Computed values

HSE06 on r²SCAN geometries run on gallium antimonide (GaSb) [F-43m, #216], antiphase boundary on (110), εzz = +3% (z ∥ plane normal), enthalpy at the corresponding fixed σzz, repeat distance 32 Å (remark: not checked against measurements) finished: calculated band gap narrowing = 0.073 eV, valence band edge relative to the perfect crystal's = 0.040 eV, conduction band edge relative to the perfect crystal's = -0.034 eV, calculated band gap without the fault = 0.449 eV
RPBE//rev-vdW-DF2 run on CHCHCHCHCH(a) → CHCHCHCHC(a) + H(a) on the Ru(0001) facet (remark: not checked against measurements) finished: reaction energy (each species adsorbed separately) = -0.47 eV
HSE06 (relaxed in HSE06) run on interstitial O2 in a-InGaZnO with In:Ga:Zn = 2:1:3 (remark: a learned potential made the glass; not checked against measurements, and a related check on crystals missed) finished: standard deviation over sites beside voids of the effective correlation energy U = 0.38 eV
optB88-vdW//r²SCAN+rVV10 run on amorphous Al2O3 with 7.2 OH/nm², reaction O-[C3H9Si]* + MoO2Cl2 → O-MoOCl2(O[C3H9Si])* at a full inhibitor layer of hexamethyldisilazane (bound by SiMe3(NHSiMe3) + H* → SiC3H9* + SiC3H11N; 2.7 per nm²), 1.11 nm² supercell (remark: not checked against measurements; one patch of a glass that a learned potential made; the slab has a lower form) finished: transition-state energy (relative to the separated reactants) = 0.73 eV, activation barrier (from the adsorbed state) = 1.37 eV, reaction energy (from the separated reactants to the adsorbed products) = -0.54 eV
LAK on r²SCAN geometries run on amorphous InGaZnO4, In atom (bonded to 5 O; 3.72 Å from the defect) at interstitial H (charge -1; as H on metal; nearest metals Ga at 1.7 Å, Zn at 1.8 Å, Ga at 2.9 Å, Zn at 2.9 Å and Ga at 3.2 Å) (remark: such values missed their lab check, which had only other elements; a learned potential made the glass; usually not the lowest form at this charge) finished: quadrupole coupling C_Q of ¹¹⁵In = 192 MHz
rev-vdW-DF2 run on CH2CH(a) → C2H2(a) + H(a) on the W(110) facet (remark: this method missed its lab check) finished: activation barrier from the adsorbed reactant = 0.09 eV
TASK run on La1 Pt1 [Cmcm, #63] (remark: not checked against measurements) finished: ballistic conductance per area (across the (111) plane) = 0.736 ×10¹⁵ S/m², ballistic conductance per area (mean over all planes) = 0.684 ×10¹⁵ S/m²
harmonic transition-state theory on RPBE//rev-vdW-DF2 run on decomposition of adsorbed HCHO to adsorbed CH2 and adsorbed O on the silicon-terminated (10-11) face of hexagonal MoSi2 finished: log10 of the forward rate constant in s⁻¹ (200 °C) = 0.9, log10 of the forward rate constant in s⁻¹ (300 °C) = 3.0, log10 of the forward rate constant in s⁻¹ (400 °C) = 4.5, log10 of the backward rate constant in s⁻¹ (300 °C, per site at unit coverages) = -6.0, log10 of the reaction probability per collision from the gas (300 °C) = -3.1
CCSD(T)//ωB97X-D3(BJ) run on gas-phase dissociative ionization e⁻ + ZnMe(OMe) → Zn(OMe) + CH3⁺ + 2 e⁻ (remark: not checked against measurements) finished: thermochemical threshold energy at 0 K = 13.12 eV
r²SCAN+rVV10 run on 3L H-MoTe2 (AbA CaC AbA), notation starts at the bottom, capitals mark anions, subject to a perpendicular field D/ε0, positive when directed upward, structure kept fixed, step is the potential change from the lower vacuum to the upper, net of the bare applied-field drop (remark: not checked against measurements) finished: electrostatic potential step at 2 V/nm = 3776.7 mV
HSE run on anatase (titanium dioxide), aluminum incorporated on the titanium sublattice (AlTi) (remark: this charge state isn't settled) finished: distance from the Al atom to its nearest neighbour, O (charge +3) = 1.74 Å, displacement of the Al atom from the lattice site (charge +3) = 0.54 Å, distance from the Al atom to its nearest neighbour, O (charge +2) = 1.76 Å, displacement of the Al atom from the lattice site (charge +2) = 0.54 Å, distance from the Al atom to its nearest neighbour, O (charge -1) = 1.91 Å, displacement of the Al atom from the lattice site (charge -1) = 0.00 Å
a collision-limit estimate on PBE0-D3(BJ) with Lindemann falloff run on gas-phase reaction O2 → 2 O (remark: not checked against measurements) finished: log10 of an upper bound on the rate constant in s⁻¹ (300 °C, in 100 Pa of N2) = -39.3
r²SCAN-D4//PBE0-D3(BJ) run on gas-phase reaction Ca(Me-amd)2 + H2O → Ca(OH)(Me-amd) + HMe-amd, Me-amd: N,N'-dimethylacetamidinato (remark: not checked against measurements; the saddle lies below the separated products; the reactants first form a complex; the barrier from the reactants' complex may be much higher) finished: activation enthalpy at 298 K (one step, from separated reactants) = -75.7 kJ/mol
r²SCAN+rVV10 run on wurtzite ZnO containing 33.3 at.% magnesium relative to total cations, (0001) layer under equibiaxial strain of +2%, one Zn32Mg16O48 special quasi-random cell, domain-wall-free polarity inversion through the h-BN-like layered structure finished: spontaneous polarization (half the charge switched along c) = 72.8 μC/cm², mean travel of the anions relative to the cations = 1.052 Å, effective charge of an anion over its travel = -2.05 e
HSE run on 3C-SiC [F-43m], B on C's site next to B on Si's site, in its lowest form at each charge (remark: it may have changed its form; not checked against measurements) finished: transition level above the valence band top at -1% strain under uniaxial stress along [110] in the most favourable orientation (+1/0) = 0.023 eV
HSE run on interstitial O in amorphous In2O3, at a site where it rests at charge 0 as a peroxide ion, with O bonded to In at 2.15 Å, In at 2.40 Å, and O bonded to In at 2.20 Å, In at 2.23 Å, In at 2.26 Å (remark: a learned potential made the glass; not checked against measurements, and a related check on crystals missed; one site in one model) finished: transition level above valence band (0/-2) = 1.52 eV
optB88-vdW//rev-vdW-DF2 run on surface step SiI3OC(CH3)(CHC(CH3)(O))* → SiI2OC(CH3)(CHC(CH3)(O))* + I* on the Si-terminated NiSi2(111) surface (remark: not checked against measurements; a lower, chelated state may have been missed) finished: reaction energy (each species adsorbed separately) = -1.10 eV
r²SCAN run on amorphous In-Ga-Zn-O (In:Ga:Zn = 5:1:6), O atom (bonded to 1 In and 3 Zn; 3.14 Å from the defect) at interstitial H (charge -1; as H on metal; nearest metals In at 1.8 Å, Zn at 2.2 Å, Zn at 2.5 Å, Zn at 3.2 Å and In at 3.3 Å) (remark: such values missed their lab check; a learned potential made the glass; usually not the lowest form at this charge) finished: quadrupole coupling C_Q of ¹⁷O = 3.50 MHz, field-gradient asymmetry η = 0.15
PBE0-D3(BJ)//ωB97X-D3(BJ) run on prereactive complex in the gas-phase abstraction reaction of Cl atoms with Al(CH3)2Cl forming Al(CH2)(CH3)Cl and HCl, 2S+1 = 2 (remark: not checked against measurements) finished: enthalpy at 298 K relative to the separated reactants = -192.6 kJ/mol
GGA-PBEsol run on cobalt atom replacing aluminum at the Σ3 [1-10](111) symmetric tilt grain boundary in NiAl of CsCl type, solute coverage of one atom per 0.57 nm² (remark: not checked against measurements) finished: segregation energy from a substitutional site in bulk NiAl (negative if bound) (most stable site) = -0.07 eV
CCSD(T)//ωB97X-D3(BJ) run on the gas-phase dissociative electron attachment e⁻ + SiCl3(OMe) → SiCl2(OMe) + Cl⁻ (remark: not checked against measurements) finished: thermochemical threshold energy at 0 K = 1.31 eV
PBEsol ΔSCF on HSE06 geometries run on SiO2/Si0.75Ge0.25(001) stack with the Si0.75Ge0.25 coherently strained to silicon, Si atom (bonded to 1 O at 1.66 Å, 1 Ge at 2.32 Å and 2 Si at 2.33 to 2.60 Å; 1.4 Å from the defect's centre; 0.9 Å into the Si0.75Ge0.25 from the interface) at an O vacancy (charge 0; 0.3 Å into the Si0.75Ge0.25 from the interface) in a stack (remark: atoms' shifts narrowly missed their lab check; one small model of the interface; the alloy is an ordered stand-in; the frozen core made Si's shifts 12% too large in test molecules) finished: core-level Si 2p binding-energy shift (relative to the mean line inside the Si0.75Ge0.25 without the defect) = 0.80 eV, initial-state part of the Si 2p shift (relative to the mean line inside the Si0.75Ge0.25 without the defect) = 0.59 eV, final-state (screening) part of the Si 2p shift (relative to the mean line inside the Si0.75Ge0.25 without the defect) = 0.21 eV
PBE0-D3(BJ)/SMD//B3LYP-D4 run on breaking of the Si–N bond by an aqueous F⁻ ion in a Si(OSiH3)(NH2)2-NHSiH3 cluster representing silicon oxynitride, microsolvated by 3 extra waters, 1 mol/L etchant, associative route (remark: this method missed its lab check; the change with temperature is unreliable; ωB97M-V's Si-N barriers are far below those from measured etch rates) finished: log10 of the Eyring rate per bond in s⁻¹ (80 °C, 1 mol/L of etchant) = -0.4
r²SCAN+rVV10 run on wurtzite GaN containing 4.17 at.% dysprosium relative to total cations, σ = 0, single SQS configuration, Ga46Dy2N48 finished: mean Bader charge of Ga = 1.66 e, mean Bader charge of Dy = 1.91 e, mean Bader charge of N = -1.67 e